Calculated properties

Crystal; Space group; Case; Functional; Formation energy [eV/atom]; lab value
C32FHf16Ti16; No. 160; no spin; r²SCAN; -0.94; -
magnesium vanadium oxide Mg6VO8; No. 225; -; r²SCAN; -2.89; -
Mn2Ti3O8; P4332; -; r²SCAN; -2.92; -
magnesium tungsten oxide MgWO4; No. 12; -; r²SCAN; -2.61; MgWO4 (P2/c): formation enthalpy = -345.2 kcal/mol (298 K)
hafnium zirconium nitride Hf2ZrN4; No. 12; -; r²SCAN; -1.86; -
europium copper hydride Eu2CuH6; No. 225; -; r²SCAN; -0.43; -
Ca3N3Ni4Si4; No. 139; -; r²SCAN; -0.94; -
potassium gadolinium palladium oxide KGdPdO3; No. 12; -; r²SCAN; -2.18; -